Computed values

r2SCAN run on Zn10Cu2Mg (space group P-1), Co atom occupying a Cu lattice site (Co_Cu) (site 2 of 2), 1 in 4 finished: density of states within about 0.4 eV of the Fermi level = 0.295 states/eV per atom